Compound & Space group & System & Method & Remark & Result \\
\hline
MoSi$_2$ & I4/mmm, #139 & Pt at the Mo position & LAK + defect scattering theory & not checked against measurements; only the initial slope, as a whole at.% may add far less; may not be converged with the cell's size & residual resistivity in the dilute limit (averaged over directions) 213 μΩ cm per at.% \\
amorphous InGaZnO$_4$ with 6.9 OH groups/nm² & - & Cl atom (bonded to Hf; accepting an H bond from O; Cl-Hf 2.43 Å) of intact adsorbed HfCl4, θ = 0.86 nm⁻² & HSE06 ΔSCF on r2SCAN+rVV10 geometries & its lab check passed, but had no case like this; one small patch, and a learned potential made the glass; the surface is metastable, as it has a lower form; a bond of the surface opens & core-level Cl 2p3/2 binding energy (from the vacuum level of the adsorbate-free surface, calibrated to one measured line) 202.43 eV \\
4H-SiC & - & In at the Si position, 4H polytype, charge 0, spin 1/2, on the hexagonal site of Si, about C1 symmetry, nucleus: C with 4 Si at 1.88 to 1.89 Å, 5.93 Å from the atom with the most spin & PBEsol on HSE06 geometries & - & isotropic ¹³C hyperfine coupling a 4.96 MHz; axial ¹³C hyperfine coupling b (A∥ = a + 2b) 7.37 MHz; net spin on the atom (in its Voronoi cell) 0.066 electrons \\
C & Fd$\bar{3}$m, #227 & [100] tensile test at a constant confining pressure of 8 GPa, other stresses relaxed, stress and strain measured from the hydrostatically compressed state & r2SCAN & - & true tensile stress (at 1% tensile strain) 11.2 GPa; true tensile stress (at 2.5% tensile strain) 27.6 GPa; true tensile stress (at 5% tensile strain) 54.0 GPa; true tensile stress (at 7.5% tensile strain) 79.0 GPa; true tensile stress (at 10% tensile strain) 102.3 GPa; true tensile stress (at 12.5% tensile strain) 123.9 GPa \\
zinc-blende AlAs & F-43m & Bi on Al's site & r2SCAN & - & unpaired electrons (charge +2) 0.0; unpaired electrons (charge +1) 1; unpaired electrons (charge 0) 0.0; local moment on the Bi atom (charge +1, in its PAW sphere) 0.01 μB \\
free-standing 2H-WSe$_2$ monolayer with an adsorbed Ni atom & - & - & rev-vdW-DF2 & not checked against measurements & binding energy of the free neutral atom to the sheet (positive if bound) 2.79 eV \\
amorphous 3:1:1 indium-gallium-zinc oxide & - & O atom (bonded to 1 In, 1 Ga and 2 Zn; 2.85 Å from the defect) at an O vacancy (charge 0; the missing O was bonded to 3 In and 1 Ga; nearest metals Ga at 1.6 Å, In at 1.8 Å, In at 2.4 Å, In at 2.7 Å and In at 3.4 Å) & HSE06 on r2SCAN geometries & such values missed their lab check; a learned potential made the glass & quadrupole coupling C_Q of ¹⁷O -2.54 MHz \\
bare (110) face of molybdenum & - & reaction Mo(NtBu)2(NMe2)2 → Mo(NtBu)2(NMe2)* + NMe2* (Mo(NtBu)2(NMe2)2 = bis(tert-butylimido)bis(dimethylamido)molybdenum) at a full inhibitor layer of trimethoxy(propyl)silane (bound by Si(nPr)(OMe)3 → SiC5H13O2* + CH2O* + ½ H2; 2.0 per nm²), surface cell area 1.54 nm², p = 10 Pa & transition-state theory on r2SCAN+rVV10 & not checked against measurements; a product has no bond to the surface, and might desorb; the inhibitors move aside, over an unknown barrier; with estimated vibrations & log10 of the reverse rate constant in s⁻¹ (250 °C) 0.9 \\
Au & - & at the r2SCAN equilibrium geometry & r2SCAN+SOC + Boltzmann transport with a constant mean free path & the same calculation in r2SCAN missed its lab check & ordinary weak-field Hall coefficient at 295 K (negative if electron-like) -0.660 ×10⁻¹⁰ m³/C \\
reaction Ru(acac)2(CO)2(g) + 2 SiH4(g) → Ru(s) + 2 SiH3OC(CH3)(CHC(CH3)(O))(g) + 1/4 Hacac(g) + 3/4 CO2(g) & - & Hacac: acetylacetone (enol), acac: acetylacetonate & optB88-vdW//rev-vdW-DF2 & this method missed its lab check, putting depositions too far uphill & electronic reaction energy -1.08 eV; reaction free energy with each gas at 1 bar (200 °C) -1.00 eV; reaction free energy with each gas at 1 bar (300 °C) -1.02 eV; reaction free energy with each gas at 1 bar (400 °C) -1.05 eV \\
aqueous species Ga(C$_6$H$_6$O$_7$)(H$_2$O)$_4$⁺ & - & octahedral, singlet, ligand bound by 1 alcohol O and 1 carboxyl O, protonated at carboxyl O ×2; ligand, in any protonation state: citrate & ωB97M-V/SMD//B3LYP-D4 with no outer waters & - & intrinsic atomic orbital charge on Ga 1.35 e; intrinsic atomic orbital charge on the citrate ligand -1.22 e; mean intrinsic atomic orbital charge per water ligand 0.22 e; intrinsic atomic orbital charge on the most positive H 0.453 e \\
Si(NHSiH$_3$)$_2$(OH)-NHSiH$_3$ cluster model of silicon nitride at the third transition state of Si–N cleavage by OH⁻(aq) & - & 3 further explicit waters, etchant at 1 mol/L, associative path; at this point: Si-N breaks & ωB97M-V/SMD//B3LYP-D4 & - & Si-N Wiberg bond order (bond to the leaving group) 0.25; intrinsic atomic orbital charge on the central Si 1.77 e; intrinsic atomic orbital charge on the leaving N -0.98 e \\
CH$_4$ adsorbed at the bare (001) face of monoclinic HfO$_2$ & - & molecular adsorption, coverage 0.95 nm⁻² & r2SCAN+rVV10 & the surface is metastable, as it has a lower form & deformation energy of the surface 0.05 eV; deformation energy of the adsorbate 0.03 eV; interaction energy of the deformed adsorbate and surface -0.37 eV; nonlocal dispersion term of the adsorption energy -0.15 eV; zero-point energy change on adsorption 0.04 eV; highest harmonic wavenumber of the adsorbate 3162 cm-1 \\
Nb & Im-3m & in shear on (001) along [100], other stresses relaxed & RPBE & the same calculation in r2SCAN missed its lab check; the crystal gives way abruptly & ideal shear strength (first peak of the true stress) 12.7 GPa \\
2L InSe (parallel, AbbA BccB → AbbA CaaC midpoint) & - & anion sites in capitals, lowest plane first, at a biaxial strain of +1% & r2SCAN+rVV10 & not checked against measurements & energy relative to AbbA BccB stacking 20.26 meV per unit cell; interlayer spacing between the facing atomic planes 3.249 Å \\
amorphous gallium zinc oxide with an atomic Ga:Zn ratio of 1:5 & - & O vacancy (charge +1; the missing O was bonded to 1 Ga and 2 Zn; nearest metals Ga at 1.8 Å, Zn at 1.9 Å, Zn at 2.0 Å, Zn at 3.2 Å and Ga at 3.2 Å) & LAK on r2SCAN geometries & not checked against measurements; a learned potential made the glass; this form is never the stable one in HSE06 & standard deviation of the whole ESR pattern from In, Ga and H hyperfine splittings 20.7 mT; standard deviation of the whole ESR pattern from In, Ga and H hyperfine splittings (without the nucleus that adds most) 1.4 mT; participation ratio of the spin (as a share of a cell of about 150 atoms) 0.082 \\
Zr & P6$_3$/mmc, #194 & Re replacing Zr at the I$_2$ fault, (0001) plane, & r2SCAN & not checked against measurements; a lower structure may be missing; may be too low, as whole planes slid & segregation energy (on the site nearest the fault plane, negative if bound) -0.022 eV; segregation energy (on the lowest site near the fault, negative if bound) -0.373 eV \\
clean CoSi$_2$(111) surface with Si–Co–Si trilayer termination & - & surface Co atom (bonded to H and 7 Si; 0.5 Å below the adsorbate-free surface's top heavy atom) beside adsorbed atomic H, θ = 0.91 nm⁻² & r2SCAN+rVV10 & - & bond length Co-H 1.59 Å; shortest bond length Co-Si 2.27 Å; longest bond length Co-Si 2.37 Å \\
WSi2 & I4/mmm & C11b structure, in biaxial tension in (110), equal strains in the plane, free along its normal & r2SCAN & - & mean in-plane true stress (at 0.8% biaxial strain) 4.70 GPa; mean in-plane true stress (at 2% biaxial strain) 11.0 GPa; mean in-plane true stress (at 4% biaxial strain) 19.5 GPa; mean in-plane true stress (at 6% biaxial strain) 25.9 GPa; mean in-plane true stress (at 8% biaxial strain) 30.6 GPa \\
amorphous indium zinc oxide with an atomic In:Zn ratio of 1:1 & - & O atom (neighbours In at 2.10 Å (which has 6 O), In at 2.18 Å (5 O), In at 2.20 Å (6 O), In at 2.22 Å (6 O)), no defects, quench #1 & HSE06 ΔSCF on r2SCAN geometries & not checked against measurements; a learned potential made the glass & core-level O 1s binding-energy shift (relative to its element's mean in the defect-free film) -0.04 eV \\
OH⁻-induced Si–C bond scission in Si(CH$_3$)$_3$–CH$_3$ (low-k OSG cluster model) in aqueous solution & - & with 3 extra water molecules treated explicitly, 1 mol L⁻¹ etchant, direct pathway involving no adduct & ωB97M-V/SMD//B3LYP-D4 & this method missed its lab check; B3LYP-D4 and ωB97M-V disagree, so the saddle may be misplaced & Gibbs energy barrier at 25 °C (largest rise from the reactants or any minimum reached first) 171.1 kJ/mol; log10 of the Eyring rate per bond in s⁻¹ (25 °C, 1 mol/L of etchant) -17.2; log10 of the second-order Eyring rate constant per bond in L mol⁻¹ s⁻¹ (25 °C, dilute limit) -17.2 \\
α-GeTe & - & Br at the Te position & DD-RSH-CAM + a hydrogenic model with r2SCAN's band mass & spin-orbit coupling matters here, and is left out; this method missed its lab check & transition level above valence band (+1/0) 0.55 eV; transition level below conduction band (+1/0) 0.00 eV \\
isolated neutral Cr–Mn diatomic system & - & lowest electronic state found, relative to the separated-atom limit & scalar-relativistic Hartree-Fock & not checked against measurements & interaction energy (1.1 Å apart) 40.86 eV; interaction energy (1.2 Å apart) 27.96 eV; interaction energy (1.3 Å apart) 20.20 eV; interaction energy (1.4 Å apart) 14.72 eV; interaction energy (1.5 Å apart) 10.89 eV; interaction energy (1.6 Å apart) 8.126 eV \\
Bi_2 cluster on Si(111):H with each top-layer Si atom bonded to one H & - & lowest-energy flat-lying configuration & r2SCAN+rVV10 & - & shortest Bi-Bi distance within the cluster 2.66 Å; shortest distance to a surface H atom 3.14 Å; net Bader charge on the cluster 0.05 e; net Hirshfeld spin moment on the cluster 0.0 μB; adhesion energy against the free cluster frozen in this shape (positive if bound) 0.24 eV \\
H$_3$PO$_4$-facilitated water attack on cluster-modeled SiCN (Si(CH$_3$)(OH)$_2$-NHSiH$_3$) with Si-N bond rupture in an aqueous medium & - & associative attack at 1 molar etchant, with 3 more water molecules included explicitly & B3LYP-D4/C-PCM & this method missed its lab check; ωB97M-V's Si-N barriers are far below those from measured etch rates & Gibbs energy rise at 25 °C (between the two points that set ωB97M-V's barrier) 41.8 kJ/mol \\
a single Mo adatom on Cu(110) under 1.5% of biaxial compression & - & - & transition-state theory on r2SCAN+rVV10 & not checked against measurements; the adatom is metastable, as it's lower once it enters or rearranges the surface; functionals disagree on its spin & rate per path of hopping in the easiest direction (25 °C) 6.5e+09 s⁻¹; rate per path of hopping in the easiest direction (100 °C) 1.9e+10 s⁻¹; rate per path of hopping in the easiest direction (250 °C) 6.9e+10 s⁻¹ \\
isolated Al$_2$O$_3$(001) slab of 6 cation layers built from the θ phase (C2/m) & - & indexed with a = 11.8 Å, b = 2.9 Å, c = 5.6 Å, (2×1) slab, each surface with 3 adsorbed H$_2$O per 34 Å² & r2SCAN+rVV10 & the same calculation in HSE06 missed its lab check; some molecules are loosely bound and turn easily; sensitive to the arrangement of H; the k-mesh can miss a band edge & ionisation energy (from the bulk band edge, face with the higher vacuum level) 7.39 eV; ionisation energy (from the bulk band edge, face with the lower vacuum level) 6.91 eV \\
InP & - & complex formed by a P vacancy and an In vacancy, charge -1, spin 1/2, about C3v symmetry, nucleus: P with 4 In at 2.56 Å, 6.33 Å from the atom with the most spin, mean of 3 alike & r2SCAN on HSE06 geometries & this charge is never the stable one; the isotropic part lacks core polarization & isotropic ³¹P hyperfine coupling a 18.1 MHz; axial ³¹P hyperfine coupling b (A∥ = a + 2b) 2.57 MHz \\
H$_3$O⁺-mediated Ga–P bond hydrolysis in Ga(OH)$_2$(H$_2$O)–PH$_2$ (GaP cluster model) in aqueous solution & - & 2 additional explicit water molecules, 1 M etchant, hydrolysis & DLPNO-CCSD(T)/CBS//B3LYP-D4 plus ωB97M-V/SMD solvation & this method missed its lab check; in ωB97M-V/SMD it lies below a neighboring minimum, so is no barrier from that side; the vibrations don't confirm a saddle; includes the metal's uptake of water; the metal may hold too few waters & Gibbs energy of the second transition state relative to the separated reactants (Ga-P breaks, 25 °C) -8.8 kJ/mol \\
aqueous cleavage of the Si-O bond of Si(CH2Cl)(OH)2-OSiH3 (a cluster model of a low-k film or a silane's monolayer) by water & - & model with 3 extra explicit waters, reacting associatively in pure water & r2SCAN-D4/SMD//B3LYP-D4 & this method missed its lab check & Gibbs energy barrier at 25 °C (largest rise from the reactants or any minimum reached first) 76.7 kJ/mol; log10 of the Eyring rate per bond in s⁻¹ (25 °C, in pure water) -0.6 \\
the transition state of the gas-phase abstraction Ru(cymene)(tmm) + OH → Ru(cyclo[C(CH(CH3)2)CHCHC(CH2)CHCH])(tmm) + H2O & - & doublet path; cymene: p-cymene, tmm: trimethylenemethane & ωB97X-D3(BJ) & - & C-H distance (breaking bond) 1.41 Å; C-H Mayer bond order (breaking bond) 0.52; O-H distance (forming bond) 1.24 Å; O-H Mayer bond order (forming bond) 0.44 \\
rutile TiO2 & P42/mnm & Ga on Ti's site, charge 0, spin 1/2, about C1 symmetry, nucleus: Ti with 6 O at 1.91 to 2.02 Å, 4.57 Å from the atom with the most spin & PBEsol on HSE06 geometries & - & isotropic ⁴⁷Ti hyperfine coupling a 0.01 MHz; axial ⁴⁷Ti hyperfine coupling b (A∥ = a + 2b) -0.11 MHz; quadrupole coupling eQVzz/h of ⁴⁷Ti -15.7 MHz; net spin on the atom (in its Voronoi cell) -0.001 electrons \\